{"compound": "F at the [1-100](11-23) STGB in hcp Ru (tilt axis [1-100], boundary plane (11-23))", "system": "one solute atom per 0.83 nm²", "method": "PBEsol", "remark": "only its sign in r2SCAN was checked against measurements", "ΔW_sep per solute atom (Rice-Wang), solute at the most stable site of either fracture surface, negative for embrittlement [eV]": -3.80}
{"compound": "polar-oriented GaN with Si3N4 overlayers", "system": "Si atom (bonded to 1 O at 1.64 Å and 3 N at 1.75 to 1.80 Å; bonded to the added O; 1.0 Å into the amorphous Si3N4 from the interface at the N face (000-1) of GaN) at a Si dangling bond (backed by three N) with added OH (charge 0; 1.4 Å into the amorphous Si3N4 from the interface at the N face (000-1) of GaN) in a stack", "method": "HSE06 ΔSCF", "remark": "atoms' shifts narrowly missed their lab check; one small model of the interface; the frozen core made Si's shifts 12% too large in test molecules", "Si 2p binding energy shift relative to the average inside the defect-free amorphous Si3N4 [eV]": 0.26}
{"compound": "beta-Ga2O3", "system": "interstitial Ni atom (Ni_i), charge +2, 2 unpaired electrons, no free-carrier scattering, 1e20 defects/cm³", "method": "PBEsol (partly with r²SCAN force constants) + T-matrix and Boltzmann transport", "remark": "the same calculation in r2SCAN missed its lab check on dopants that give free carriers; the defect's scattering is probably a little low; leaves out scattering by the defect's spin or reorientation", "⟨τ_ph-def⁻¹⟩ at 1.5 THz (IFC perturbation only) [ns⁻¹]": 5.1, "⟨τ_ph-def⁻¹⟩ at 2 THz (IFC perturbation only) [ns⁻¹]": 26, "⟨τ_ph-def⁻¹⟩ at 3 THz (IFC perturbation only) [ns⁻¹]": 110, "⟨τ_ph-def⁻¹⟩ at 4 THz (IFC perturbation only) [ns⁻¹]": 130, "⟨τ_ph-def⁻¹⟩ at 6 THz (IFC perturbation only) [ns⁻¹]": 170}
{"compound": "Ge–Si bond cleavage in GeH2F-SiH3 (a cluster model of SiGe) by HF2⁻ in aqueous solution", "system": "3 further explicit waters, etchant at 1 mol/L, associative path", "method": "DLPNO-CCSD(T)/CBS//B3LYP-D4 plus ωB97M-V/SMD solvation", "remark": "this method missed its lab check; the change with temperature is unreliable; rough, as its top isn't a saddle; ωB97M-V's barriers for Ge and SiGe are far above those from measured etch rates", "decadic logarithm of the Eyring–Polanyi rate per bond in s⁻¹ at 80 °C with etchant at 1 mol dm⁻³": -12.5}
{"compound": "amorphous oxide with a metal composition of In:Ga:Zn = 3:2:1", "system": "H atom (neighbours In at 1.75 Å (which has 4 O); nearest O at 2.40 and 2.60 Å) at interstitial H (charge -1; as H on metal; nearest metals In at 1.8 Å, Ga at 2.5 Å, Zn at 2.7 Å, In at 3.0 Å and Ga at 3.1 Å)", "method": "LAK on r²SCAN geometries", "remark": "such values missed their lab check, which had only other elements; a learned potential made the glass; usually not the lowest form at this charge", "²H QCC (C_Q) [MHz]": 0.056, "EFG asymmetry parameter η": 0.12}
{"compound": "CoCl2* → CoCl* + Cl* on I-precovered Co/Si-terminated CoSi(100) (5.1 I/nm²)", "system": "1.17 nm² cell", "method": "harmonic transition-state theory on r²SCAN+rVV10//rev-vdW-DF2", "remark": "the same calculation in rev-vdW-DF2 missed its lab check on clean surfaces' barriers; the layer rearranges into a higher form than its reference, and a lower one may exist; the search may have missed a lower arrangement of the layer; the slab's lower magnetic state isn't used", "log10 of the reactive sticking probability at 300 °C, assuming no blocking by the layer": -0.1}
{"compound": "InGaZnO4", "space_group": "P2/m", "system": "Zn vacancy paired with Ga-site Sn (V_Zn–Sn_Ga), with its cations ordered, net spin 1 μB at charge 0 and 0 μB at charge -1", "method": "r²SCAN", "remark": "one charge is never the lowest (negative U); from an extrapolated curve; such values missed their lab check", "ΔE_rel at q = 0, initial geometry q = -1 [eV]": 0.37, "S (q = 0, from the q = -1 geometry)": 7.2}
{"compound": "hexagonal La2O3 with a bare (0001) surface", "system": "F atom (bonded to 3 La of the surface; F-surface La 2.51 to 2.62 Å; one of 2 alike) of reacted hexafluorobutadiene (split into 3 × F (on La) and C4F3 (on La and O)), coverage 0.83 per nm²", "method": "HSE06 ΔSCF on r²SCAN+rVV10 geometries", "remark": "its lab check passed, but had no case like this; other products may be lower; a little less sure, as it converged slowly", "F 1s core ionization energy (relative to the vacuum level of the surface with no adsorbate, calibrated using one experimental peak) [eV]": 688.07}
{"compound": "theta-Al2O3", "system": "Al-site Mg paired with O-site F (Mg_Al–F_O), charge -1, spin 1/2, on the O site with 3 Al at a mean 1.83 Å and the Al site with 6 O at a mean 1.93 Å, about C1 symmetry", "method": "PBEsol on HSE06 geometries", "remark": "this charge is never the stable one", "total spin-up minus spin-down population of the Al atoms [electrons]": 0.52, "total spin-up minus spin-down population of the F atoms [electrons]": 0.07, "total spin-up minus spin-down population of the Mg atoms [electrons]": 0.02, "total spin-up minus spin-down population of the O atoms [electrons]": 0.39}
{"compound": "PtAl2", "space_group": "Fm-3m", "system": "vacancy-mediated Cd diffusion, on Al's site, paired with a vacancy of Al", "method": "optB86b-vdW on r²SCAN geometries", "remark": "not checked against measurements", "solute–vacancy binding energy (positive = attractive) [eV]": 0.14}
{"compound": "aqueous conversion of [Mo(C6H6O7)(OH)2(H2O)] (distorted octahedral, triplet, ligand bound by 1 alcohol OH and 2 carboxyl O, protonated at carboxyl O and coordinated alcohol O) to [MoO(C6H6O7)(H2O)3] (octahedral, singlet, ligand bound by 1 alcohol O and 1 carboxyl O, protonated at carboxyl O ×2)", "system": "balanced by liquid water; ligand, in any protonation state: citrate", "method": "r²SCAN-D4/SMD//B3LYP-D4 with no outer waters", "remark": "not checked against measurements", "standard Gibbs energy difference (products − reactants) at 25 °C [kJ mol⁻¹]": 34.5}
{"compound": "short-circuited Rh(111)/Hf0.5Zr0.5O2(111)/Rh(111) capacitor with the film in the ferroelectric Pca2_1 phase", "system": "6 cation planes thick, ordered alloy, fcc Rh strained to fit the film, abrupt single-domain model, polarization counted from cubic fluorite, with 1 O added for each outermost cation at its top interface, polarized toward the top interface", "method": "r²SCAN+rVV10", "remark": "not checked against measurements", "fraction of the bulk out-of-plane polarization retained at the center of the film [%]": 127}
{"compound": "solid Mg(C2H12B2N)2(thf) (C2H12B2N has SMILES [BH3-][N+]([BH3-])(C)C)", "system": "molecular crystal, space group Cc, 2 formula units per primitive cell", "method": "rev-vdW-DF2", "remark": "this method missed its lab check on differences between like compounds; this functional's sublimation energies depend on the pseudopotentials", "sublimation enthalpy ΔH_sub at 298 K [kJ mol⁻¹]": 119.7}
{"compound": "Si3H8 on the Si-terminated IrSi(011) surface (axes b < a < c) with a precoverage of 7.6 Si per nm²", "system": "1.57 nm² cell", "method": "rev-vdW-DF2", "remark": "this method missed its lab check on clean surfaces; an adsorbed state may be short-lived; it may split as it lands; it binds differently on the clean surface", "adsorption energy relative to that on the clean surface (positive = destabilized) [eV]": 0.00}
{"compound": "borophosphosilicate glass with three B and two P to 14 Si (modelled as Si28B6P4O75)", "system": "reaction Si-O + HBr → Si-Br + H-O of one molecule with one Si-O bond, at one 1.61 Å bond picked as typical, with the attacked Si bonded to 4 O, and the leaving O to 2 Si at an angle of 150° to the bond", "method": "r²SCAN on r²SCAN+rVV10 geometries", "remark": "the same calculation in r2SCAN+rVV10 missed its lab check on reaction energies; the glass is a bond-switching model", "energy change on reaction, starting from the free gas and the gas-free glass (negative when favoured) [eV]": 1.49}
{"compound": "wurtzite AlN", "space_group": "P63mc", "system": "Mg on Al's site next to Zn on Al's site, charge -1, spin 1/2, about Cs symmetry, nucleus: Zn with 4 N at 1.97 to 2.11 Å, part of the defect, 2.11 Å from the atom with the most spin", "method": "PBEsol on HSE06 geometries", "remark": "the isotropic part lacks core polarization", "a_iso(⁶⁷Zn) [MHz]": -22.7, "axial hyperfine parameter b(⁶⁷Zn) (where A∥ = a + 2b) [MHz]": 8.07}